An O atom (bonded to 1 In and 3 Zn; 3.07 Å from the defect) at an O vacancy (charge 0; the missing O was bonded to 4 Zn; nearest metals Zn at 1.6 Å, Zn at 1.9 Å, Zn at 1.9 Å, Zn at 3.0 Å and In at 3.6 Å) in amorphous phase of In-Ga-Zn-O with 1:1:4 cation stoichiometry was studied in HSE06 on r2SCAN geometries (remark: such values missed their lab check; a learned potential made the glass), where its electric quadrupole coupling constant C_Q of the O-17 nucleus equals -1.75 MHz.
An O atom (bonded to 3 In and 1 Ga; 3.74 Å from the defect) at interstitial H (charge +1; as a hydroxyl; nearest metals Ga at 2.3 Å, In at 2.7 Å, Ga at 3.1 Å, In at 3.3 Å and Ga at 3.3 Å) in amorphous In-Ga-O with In:Ga = 1:2 was studied in LAK on r2SCAN geometries (remark: such values missed their lab check; a learned potential made the glass), where its electric quadrupole coupling constant C_Q of the O-17 nucleus equals 1.89 MHz.
Within DFT-r2SCAN, an O atom (bonded to 2 In, 1 Ga and 1 Zn; 3.70 Å from the defect) at interstitial H (charge +1; as a hydroxyl; nearest metals Zn at 2.5 Å, In at 2.6 Å, In at 2.7 Å, Zn at 2.9 Å and In at 3.1 Å) in amorphous phase of In-Ga-Zn-O with 2:1:2 cation stoichiometry (remark: such values missed their lab check; a learned potential made the glass) is found to have an electric quadrupole coupling constant C_Q of the O-17 nucleus of -2.40 MHz and an EFG asymmetry parameter η of 0.44.
Within HSE06 on r2SCAN geometries, an O atom (bonded to 1 In, 1 Ga and 1 Zn; 3.79 Å from the defect) (the lower in coupling of 2 such) at interstitial H (charge +1; as a hydroxyl; nearest metals Zn at 2.5 Å, Zn at 2.5 Å, Zn at 2.6 Å, In at 2.7 Å and In at 3.2 Å) in amorphous In-Ga-Zn oxide (In:Ga:Zn = 2:1:3) (remark: such values missed their lab check; a learned potential made the glass; includes a lasting rearrangement of the glass) is found to have an electric quadrupole coupling constant C_Q of the O-17 nucleus of 5.03 MHz.
An O atom (bonded to 3 In; to 4 In without the defect; 2.52 Å from the defect) at interstitial H (charge -1; as H on metal; nearest metals In at 1.8 Å, In at 1.9 Å, In at 2.9 Å, In at 3.0 Å and Ga at 3.7 Å) in amorphous In-Ga oxide (In:Ga = 2:1) was studied in HSE06 on r2SCAN geometries (remark: such values missed their lab check; a learned potential made the glass; usually not the lowest form at this charge), where its electric quadrupole coupling constant C_Q of the O-17 nucleus equals 3.15 MHz.
Within DFT-r2SCAN, an O atom (bonded to 3 Ga; 3.92 Å from the defect) at interstitial H (charge +1; as a hydroxyl; nearest metals Ga at 2.4 Å, Ga at 2.4 Å, Ga at 2.8 Å, Ga at 3.0 Å and Ga at 3.1 Å) in amorphous Ga-Zn oxide (Ga:Zn = 5:1) (remark: such values missed their lab check; a learned potential made the glass) is found to have an electric quadrupole coupling constant C_Q of the O-17 nucleus of 5.56 MHz and an EFG asymmetry parameter η of 0.32.
Within DFT-r2SCAN, an O atom (bonded to 3 Ga; 3.31 Å from the defect) at an O vacancy holding one H (charge +1; as H on metal; the missing O was bonded to 3 Ga; nearest metals Ga at 1.9 Å, Ga at 2.0 Å, Ga at 2.4 Å, Ga at 2.8 Å and Ga at 3.6 Å) in glassy Ga2O3 (remark: such values missed their lab check; a learned potential made the glass) is found to have an electric quadrupole coupling constant C_Q of the O-17 nucleus of 6.49 MHz and an EFG asymmetry parameter η of 0.08.
An O atom (bonded to 2 Ga and 1 Zn; 3.59 Å from the defect) at an O vacancy with one H 2.5 Å away (charge -1; as H on metal; the missing O was bonded to 1 In and 2 Zn; the metals nearest to the vacant site are Zn at 1.2 Å, In at 1.9 Å, Zn at 2.8 Å, Ga at 3.1 Å and Ga at 3.4 Å) in a-InGaZnO4 (low density, 5.24 g/cc) was studied in DFT-r2SCAN (remark: such values missed their lab check; a learned potential made the glass; metals trap two of the electrons, and in HSE06 such forms are almost never as stable as charge +1), where its electric quadrupole coupling constant C_Q of the O-17 nucleus equals 5.32 MHz and its EFG asymmetry parameter η equals 0.13.